| formula | system | theory | remark | energy relative to the polar Pca21 film [meV per formula unit] |
|---|---|---|---|---|
| lanthanum and niobium co-doped ZrO2, monoclinic P21/c polymorph, 6.25% and 6.25% of cation sites respectively | clamped to the polar phase's (001) plane at -2% biaxial strain, in its own lowest orientation, one quasi-random Zr28La2Nb2O64 cell | DFT-PBEsol | not checked against measurements | -21.9 |
| antipolar Pbca-ZrO2 with 6.25% of the host cations replaced by lutetium and 1.56% of the oxygen sites left vacant to compensate | clamped to the polar phase's (001) plane at +2% biaxial strain, in its own lowest orientation, one quasi-random Zr30Lu2O63 cell | DFT-PBEsol | not checked against measurements | -16.9 |
| antipolar Pbca-Hf0.5Zr0.5O2 with 3.12% of the host cations replaced by strontium and 1.56% of the oxygen sites left vacant to compensate | clamped to the polar phase's (111) plane at +2% biaxial strain, in its own lowest orientation, one quasi-random Zr16Hf15SrO63 cell | DFT (LDA) | not checked against measurements | -4.6 |
| P21/c ZrO2 with 6.25% of the cations replaced by La, charge-balanced by O vacancies at 1.56% site concentration | clamped to the polar phase's (111) plane at +1% biaxial strain, in its own lowest orientation, one quasi-random Zr30La2O63 cell | DFT-PBEsol | not checked against measurements | 23.1 |
| titanium-doped tetragonal-phase Hf0.5Zr0.5O2 (P42/nmc), doping level 12.5% of cation sites | clamped to the polar phase's (001) plane at 0% biaxial strain, in its own lowest orientation, one quasi-random Hf14Zr14Ti4O64 cell | DFT-r2SCAN | the same calculation in r2SCAN+rVV10 missed its lab check; the tetragonal cell is distorted, and is tetragonal only on average | 20.4 |
| monoclinic Hf0.5Zr0.5O2 (P21/c) | clamped to the polar phase's (101) plane at +3% biaxial strain, in its own lowest orientation, one quasi-random Hf16Zr16O64 cell | DFT (LDA) | not checked against measurements | -55.9 |
| antipolar Pbca-Hf0.5Zr0.5O2 with 6.25% of the host cations replaced by lutetium and 1.56% of the oxygen sites left vacant to compensate | clamped to the polar phase's (001) plane at 0% biaxial strain, in its own lowest orientation, one quasi-random Hf15Zr15Lu2O63 cell | DFT (LDA) | not checked against measurements | -11.2 |
| antipolar Pbca-HfO2 with 6.25% of the host cations replaced by gadolinium and 1.56% of the oxygen sites left vacant to compensate | clamped to the polar phase's (001) plane at +3% biaxial strain, in its own lowest orientation, one quasi-random Hf30Gd2O63 cell | DFT (LDA) | not checked against measurements | -29.5 |
| yttrium and tantalum co-doped HfO2, monoclinic P21/c polymorph, 6.25% and 6.25% of cation sites respectively | clamped to the polar phase's (001) plane at +2% biaxial strain, in its own lowest orientation, one quasi-random Hf28Y2Ta2O64 cell | r2SCAN+rVV10 | not checked against measurements | -68.8 |
| polar orthorhombic (Pca21) HfO2 with Lu on 6.25% of the cation sites and compensating vacancies on 1.56% of the O sites | clamped to the polar phase's (111) plane at -2% biaxial strain, in its own lowest orientation, one quasi-random Hf30Lu2O63 cell | r2SCAN+rVV10 | not checked against measurements | -0.7 |
| antipolar orthorhombic (Pbca) Hf0.5Zr0.5O2 with Gd on 12.5% of the cation sites and compensating vacancies on 3.12% of the O sites | clamped to the polar phase's (111) plane at -2% biaxial strain, in its own lowest orientation, one quasi-random Hf14Zr14Gd4O62 cell | DFT (LDA) | not checked against measurements | 4.7 |
| Pca2₁ HfO2 with 6.25% Y on cation sites, compensated by vacancies on 1.56% of O sites | clamped to the polar phase's (001) plane at -1% biaxial strain, in its own lowest orientation, one quasi-random Hf30Y2O63 cell | DFT (LDA) | not checked against measurements | 0.0 |